Simulation summary

CaGaInS4 (P4/nbm); PBEsol; computed smallest direct gap 2.199 eV
monoclinic Zn₂CaGe₂ (C2/m, No. 12), in the unit cell of SrZn₂Ge₂; PBEsol (remark: doubtful); orientationally averaged unscreened plasma frequency 2.199 eV
HfZrRuN3 (P3m1); r2SCAN; ρλ product along [001] 10.76 10⁻¹⁶ Ω m²
CoAg5 (Cmmm); PET-OMat-S (machine-learned potential) (remark: not the ground state; without LO-TO splitting); ω_max(Γ) 174 cm^-1